Q: What does r²SCAN+U give for manganese orthosilicate (Mn₂SiO₄) (Pnma)?
A: The energy of a vacancy of O in a face is 5.33 eV.

Task: estimate the r²SCAN+U result for Sr₂MnMoO₆ (P2₁/c).
Answer: energy of a vacancy of O in a face 3.19 eV

Task: estimate the r²SCAN+U result for NiTeO4 (P21/c).
Answer: energy of a vacancy of O in a face 1.04 eV

Q: What does DFT-r2SCAN give for Hf₃SnO₈ (P2)?
A: The energy of a vacancy of O in a face is 2.66 eV.

Task: estimate the r²SCAN+U result for Mg₂MnWO₆ (P1̄) (element: O).
Answer: energy of a vacancy of O in a face 4.70 eV

Task: estimate the DFT-r2SCAN result for Li₃FeAl₂O₆ (C2/m).
Answer: energy of a vacancy of O in a face 4.04 eV

Q: What does DFT-r2SCAN give for Na₂VO₃ (C2/m) (element: O)?
A: The energy of a vacancy of O in a face is 5.04 eV.

Task: estimate the r²SCAN+U result for NiMnIn2O6 (P21/c).
Answer: energy of a vacancy of O in a face 1.24 eV

Q: What does r²SCAN+U give for ZrVO4 (I41/a) (element: O)?
A: The energy of a vacancy of O in a face is 4.00 eV.

Task: estimate the DFT-r2SCAN result for wolframite-type magnesium molybdate (P2/c) (element: O).
Answer: energy of a vacancy of O in a face 4.78 eV

Task: estimate the r²SCAN+U result for MnInO3 (P63cm) (element: O, face: (1 0 0)).
Answer: energy of a vacancy of O in a face 3.07 eV

Q: What does r²SCAN+U give for Fe₉O₁₀ (P1̄)?
A: The energy of a vacancy of O in a face is 4.10 eV.

Task: estimate the r²SCAN+U result for V₂Mo₂O₁₁ (R3̄m).
Answer: energy of a vacancy of O in a face 2.74 eV

Q: What does DFT-r2SCAN give for LuMoO₄ (P1̄) (element: O)?
A: The energy of a vacancy of O in a face is 4.36 eV.

Q: What does DFT-r2SCAN give for samarium niobate (SmNbO₄) (C2/c)?
A: The energy of a vacancy of O in a face is 6.11 eV.

Q: What does DFT-r2SCAN give for schafarzikite-type zinc antimonite?
A: The energy of a vacancy of O in a face is 3.46 eV.

Task: estimate the DFT-r2SCAN result for β-cadmium uranate.
Answer: energy of a vacancy of O in a face 3.77 eV

Q: What does r²SCAN+U give for wolframite-type iron tungstate (element: O, face: (0 0 1))?
A: The energy of a vacancy of O in a face is 4.24 eV.

Q: What does DFT-r2SCAN give for Sr2CaWO6 (P21/c) (element: O, face: (1 0 -1))?
A: The energy of a vacancy of O in a face is 4.49 eV.

Task: estimate the DFT-r2SCAN result for cadmium orthoborate (Cd₃(BO₃)₂) (P1̄).
Answer: energy of a vacancy of O in a face 4.19 eV

Task: estimate the DFT-r2SCAN result for delafossite YCuO₂ (R3̄m).
Answer: energy of a vacancy of O in a face 5.19 eV

Task: estimate the DFT-r2SCAN result for Sc2Zr5O13 (R3).
Answer: energy of a vacancy of O in a face 5.89 eV

Task: estimate the DFT-r2SCAN result for Sc₂TiO₅ (Cmcm) (element: O).
Answer: energy of a vacancy of O in a face 6.12 eV

Task: estimate the r²SCAN+U result for alpha-manganese molybdate (C2/m) (element: O, face: (0 1 0)).
Answer: energy of a vacancy of O in a face 4.88 eV